Calculated properties

crystal, symmetry, theory, result, expt.
trigonal RhBiSrO6, "P-31c, no. 163", hybrid DFT (HSE06), "minimum electron effective mass m*_e,min over all directions 1.5 m_e; electron density-of-states effective mass 4.7 m_e; electron effective density of states (Nc) at room temperature 2.6e+20 cm⁻³; hole effective mass m_p* 3.4 m_e; minimum hole effective mass over all directions 2.3 m_e; density of states effective mass of holes 6.8 m_e", -
ZnS, P3m1, HSE06 with spin–orbit coupling, "minimum electron effective mass m*_e,min over all directions 0.21 m_e; electron effective mass along the heaviest direction 0.38 m_e; electron density-of-states effective mass 0.21 m_e; electron effective density of states (Nc) at room temperature 2.3e+18 cm⁻³; hole effective mass m_p* 1.4 m_e; minimum hole effective mass over all directions 1.2 m_e", ZnS (hexagonal (C6v)): electron mass 0.28 m_e (single crystal); ZnS (phase not stated): hole mass 0.57 m_e (weighted average)
stannite SnHgCu2Se4, -, HSE06 with spin–orbit coupling, "minimum electron effective mass m*_e,min over all directions 0.050 m_e; electron effective mass along the heaviest direction 0.055 m_e; electron density-of-states effective mass 0.044 m_e; electron effective density of states (Nc) at room temperature 2.3e+17 cm⁻³; hole effective mass m_p* 0.68 m_e; minimum hole effective mass over all directions 0.66 m_e", -
tetragonal spinel Mn2CuO4, -, hybrid DFT (HSE06), "minimum electron effective mass m*_e,min over all directions 0.91 m_e; electron effective mass along the heaviest direction 3.5 m_e; electron density-of-states effective mass 2.1 m_e; electron effective density of states (Nc) at room temperature 7.5e+19 cm⁻³; hole effective mass m_p* 0.93 m_e; minimum hole effective mass over all directions 0.45 m_e", -
monoclinic CdHg2Se3, "Cc, no. 9", HSE06 with spin–orbit coupling, "minimum electron effective mass m*_e,min over all directions 0.038 m_e; electron effective mass along the heaviest direction 0.041 m_e; electron density-of-states effective mass 0.033 m_e; electron effective density of states (Nc) at room temperature 1.5e+17 cm⁻³", -
2Ha-TaSe2, -, hybrid DFT (HSE06), "minimum electron effective mass m*_e,min over all directions 1.3 m_e; electron effective mass along the heaviest direction 6.5 m_e; electron density-of-states effective mass 5.1 m_e; electron effective density of states (Nc) at room temperature 2.9e+20 cm⁻³; hole effective mass m_p* 1.5 m_e; minimum hole effective mass over all directions 1.2 m_e", -